DFT results

We ran r2SCAN on ZrGeO4 in Cmmm and found that its formation energy is -2.66 eV/atom.
When ScTaO4 (scandium orthotantalate) in P-4m2, No. 115 is calculated with r2SCAN, the formation energy is -3.36 eV/atom.
We ran LDA on Ti2RuAl in P4/mmm (remark: doubtful: it includes the strain energy of another functional's geometry) and found that its formation energy is -0.51 eV/atom.
When InAl3P2As2 in I212121, No. 24 is calculated with PET-OMat-S (machine-learned potential), the formation energy is -0.46 eV/atom.
When GeReS2Se2 in P3m1, No. 156 is calculated with rev-vdW-DF2, the formation energy is -0.15 eV/atom.
We ran PBEsol on AuInAsCl in R3m and found that its formation energy is -0.14 eV/atom.
When V2NbCN2 in Pm, No. 6 is calculated with LAK (remark: doubtful: it includes the strain energy of another functional's geometry), the formation energy is -0.80 eV/atom.
When Ba3CoNbO7 in Aea2, No. 41 is calculated with PBE+U, the formation energy is -2.83 eV/atom.
Measurements on GaAs (F-43m) find a formation enthalpy of -71 kJ/mol (298 K). We ran PET-MAD-S 1.6+D3(BJ) (machine-learned potential) on wurtzite GaAs in P63mc and found that its formation energy is -0.43 eV/atom.
We ran PBE+SOC on CsNaH2 in R-3m, No. 166 (remark: doubtful: it includes the strain energy of another functional's geometry) and found that its formation energy is -0.19 eV/atom.
We ran MACE-MPA-0 (machine-learned potential) on CuPt-ordered GaInAs2 and found that its formation energy is -0.27 eV/atom.
We ran r2SCAN on Pd3ZnO4 in Pm-3n, No. 223 and found that its formation energy is -0.69 eV/atom.